Calculated properties

[DFT (PBEsol)] Ag2Al [C2/m], (100) surface, 4.9 Å film: surface formation energy = 1.15 J/m^2
[SOGGA] AlCu₂Ti [P2/m, no. 10], neutral aluminum on the titanium site (AlTi), 36-atom host supercell, chemical potentials taken from the elemental phases (remark: doubtful: it includes the strain energy of another functional's geometry): formation enthalpy = -0.63 eV
[PET-OMat-S+D3(BJ) (machine-learned potential)] Al₃Ga₂In₃P₈ [Pm, no. 6]: VRH shear modulus G = 39.64 GPa, Hill-averaged Young's modulus = 101.4 GPa, polycrystalline Poisson's ratio ν (Hill average) = 0.279, Vickers hardness HV from an empirical formula = 5.985 GPa
[DFT (PBEsol)] Zn₃Mg₄O₇ [R3m, no. 160], silver-on-magnesium substitution (AgMg) (site 3 of 4), x_Ag = 8.33%: theoretical largest Eg near the Fermi energy = 1.250 eV, theoretical HOMO-LUMO gap = 0.105 eV
[r2SCAN meta-GGA] MnNa₂Br₂Cl₂ [Pmm2, no. 25]: ΘD (elastic) = 219.3 K
[r2SCAN meta-GGA] OsCrTlO₆ [P312, no. 149], (112̄0) slab, 7.6 Å slab: magnetic moment = 0.11 μ_B/atom
[r2SCAN meta-GGA] Pt₂Si₃ [P6₃/mmc, no. 194], iron-on-silicon substitution (FeSi) (6-fold site), x_Fe = 4.17%: a = 3.906 angstrom, unit-cell edge length c = 12.04 angstrom, average nearest-neighbor distance at the 6-coordinate dopant site = 2.676 angstrom, volume change per atom = 0.062 %
[BEEF-vdW] Zn₈Se₃Te₅ [Cm, no. 8], bismuth-on-tellurium substitution (BiTe) (site 5 of 5), x_Bi = 20%: theoretical HOMO-LUMO gap = 0.000 eV
[mBEEF] In₆NP₂As₃ [P1, no. 1], neutral phosphorus vacancy (VP) (site 2 of 2), 24-atom host supercell, chemical potentials taken from the elemental phases (remark: doubtful: it includes the strain energy of another functional's geometry): formation enthalpy = 2.23 eV
[DFT (PBEsol)] VMo4 [C2/m], (010) surface, 4.4 Å film: workfunction = 4.54 eV
[HSE06 hybrid DFT] NbTl₂CsTe₄ [I4̄2m, no. 121], (0 0 1) slab, 4.5 Å slab: valence band maximum below the vacuum level = 5.79 eV
[PBEsol+D3] LiF [I4/mmm], neutral F vacancy, under -1.6% of biaxial strain in the (001) plane, 32-atom cell, F-rich: formation enthalpy = 7.44 eV
[r2SCAN meta-GGA] Al₃In₃N₅P [Cm, no. 8], neutral nitrogen vacancy (VN) (site 1 of 5), 36-atom host supercell, chemical potentials taken from the elemental phases: formation enthalpy = 2.80 eV
[WC] Zn₃Ni₂Ca [P6/mmm, no. 191], tin-on-zinc substitution (SnZn) (site 1 of 2), x_Sn = 5.56%: mean density of states in a window of roughly ±0.4 eV centred on EF = 0.476 states/eV per atom
[r2SCAN-L] ZnCdTe₂ [Cm, no. 8]: theoretical Eg = 1.24 eV
[HSE06+D3] Pt2S3Se [Cm]: a = 12.06 angstrom, length of lattice vector b = 3.576 angstrom, unit-cell edge length c = 6.193 angstrom, density = 8.181 g/cc, mean nearest-neighbor separation = 2.388 angstrom, lattice angle β of the conventional cell = 120.8 °
[r2SCAN meta-GGA] Zr3RuZn2 [P-3m1], (10-10) surface, 8.0 Å film: mean nearest-neighbor separation = 2.742 angstrom, height difference between the highest and lowest nuclei in the film = 7.057 angstrom, separation of the closest pair of atoms = 2.690 angstrom
[r2SCAN meta-GGA] Cs2KNiF6 [Fm-3m]: theoretical Eg = 0.00 eV
[r2SCAN+rVV10] Zn₃Pt [Pm3̄m, no. 221]: mean density of states in a window of roughly ±0.4 eV centred on EF = 0.270 states/eV per atom
[r2SCAN+SOC] ZnW₂Ti₃ [P4/mmm, no. 123], (1 1 0) slab, 9.0 Å slab (remark: doubtful: it includes the strain energy of another functional's geometry): surface formation energy = 2.40 J/m^2
[HSE06 hybrid DFT] In7GaP8 [Cm], Ge substituting for P (site 5 of 8), 1 in 16: theoretical largest Eg near the Fermi energy = 0.737 eV, theoretical HOMO-LUMO gap = 0.000 eV
[DFT (PBEsol)] CdNaK₂F₆ [I4/m, no. 87], (1 0 0) slab, 9.0 Å slab (remark: doubtful: the average over energy may be far from the value at the Fermi level itself, and can even change the other way): mean density of states in a window of roughly ±0.2 eV centred on EF = 1.225 states/eV per atom
[HSE06 hybrid DFT] Sr3CaRh8 [Cm], neutral Sr vacancy (next to 3 Ca, 12 Rh and 1 Sr), 36-atom cell, from the pure elements (remark: doubtful: it includes the strain energy of another functional's geometry): formation enthalpy = 3.02 eV
[SOGGA11] Ga₃InP₂As₂ [R3m, no. 160], tin-on-arsenic substitution (SnAs) (site 1 of 4), 1-in-12 replacement (remark: doubtful): net μ_spin per cell = 0.002 Bohr magnetons, highest spin moment of any atom = 0.000 Bohr magnetons